First-principles data

Task: estimate the r2SCAN result for P substituting for O in YCu2O4 [C2/c] (1 in 16) (remark: doubtful: the average over energy may be far from the value at the Fermi level itself, and can even change the other way).
Answer: DOS within ~0.4 eV of EF 0.165 states/eV per atom and spin polarization around the Fermi energy 27.09 %

Q: What does HSE06 give for a neutral v_{Ge} center (next to 2 Ge and 2 Si) in Ge₃Si₈C [Cm, monoclinic] (supercell of 36 atoms)?
A: The DOS within ~0.4 eV of EF is 0.057 states/eV per atom.

Q: What does optB88-vdW give for TaMo₃SSe₇ [P3m1, trigonal]?
A: The DOS within ~0.4 eV of EF is 0.211 states/eV per atom.

Q: What does HSE06 give for a neutral v_{Pt} center (site 3 of 4) in Hf₂TiPt₉ [P4/mmm, tetragonal] (supercell of 24 atoms)?
A: The DOS within ~0.4 eV of EF is 0.256 states/eV per atom.

Q: What does r2SCAN+D3(BJ) give for a Ba_{Sr} center (14-fold site) in Sr₃Ag₂ [R-3, rhombohedral] (5.56% Ba-doped)?
A: The DOS within ~0.4 eV of EF is 0.738 states/eV per atom.

Q: What does r2SCAN give for a neutral v_{Pt} center in TiCo₄Pt [F-43m, cubic] (supercell of 24 atoms) (remark: doubtful)?
A: The DOS within ~0.4 eV of EF is 0.905 states/eV per atom, the spin polarization around the Fermi energy is -55.87 %, the cell spin magnetic moment is 23.97 Bohr magnetons and the largest atomic spin magnetic moment is 1.856 Bohr magnetons.

Q: What does PBEsol give for a H_{N} center (next to 3 Hf and 3 Zr) in Hf₂ZrN₂ [R3m, rhombohedral] (1 in every 14 substituted)?
A: The DOS within ~0.4 eV of EF is 0.477 states/eV per atom.

Task: estimate the HSE06 result for a neutral Se_{Sn} center in a sheet of MnSnSe₄ (supercell of 36 atoms).
Answer: DOS within ~0.4 eV of EF 0.089 states/eV per atom, spin polarization around the Fermi energy 25.72 %, cell spin magnetic moment 17.97 Bohr magnetons and largest atomic spin magnetic moment 3.544 Bohr magnetons

Q: What does OFR2 give for WAl₃ [Fmmm, orthorhombic]?
A: The DOS within ~0.4 eV of EF is 0.649 states/eV per atom.

Task: estimate the PBEsol result for Au2Cu2Sn [P4/mbm].
Answer: DOS within ~0.4 eV of EF 0.268 states/eV per atom

Q: What does PBEsol give for YZr₂Co₉ [R3m, rhombohedral]?
A: The DOS within ~0.4 eV of EF is 1.360 states/eV per atom, the spin polarization around the Fermi energy is -41.96 % and the largest atomic spin magnetic moment is 1.188 Bohr magnetons.

Q: What does HSE06 give for a neutral v_{Pt} center in MnPt₂Cu₅ [Pbam, orthorhombic] (supercell of 32 atoms)?
A: The DOS within ~0.4 eV of EF is 0.212 states/eV per atom, the cell spin magnetic moment is 0.002 Bohr magnetons and the largest atomic spin magnetic moment is 4.364 Bohr magnetons.

Task: estimate the HSE06 result for Ni₄Cu₃Al₇ [Amm2, orthorhombic].
Answer: DOS within ~0.4 eV of EF 0.199 states/eV per atom

Q: What does r2SCAN+D3(BJ)-ATM give for Pt5CdP [P4/mmm]?
A: The DOS within ~0.4 eV of EF is 0.404 states/eV per atom.

Q: What does r2SCAN+rVV10 give for Fe₃Pt₂Ni₃ [P4mm, tetragonal]?
A: The DOS within ~0.4 eV of EF is 0.698 states/eV per atom, the spin polarization around the Fermi energy is -60.76 % and the largest atomic spin magnetic moment is 3.263 Bohr magnetons.

Task: estimate the r2SCAN+rVV10 result for a neutral Oᵢ center in Rb₂Sc₂Bi₂Se [I4/mmm, tetragonal] (supercell of 35 atoms).
Answer: DOS within ~0.4 eV of EF 0.181 states/eV per atom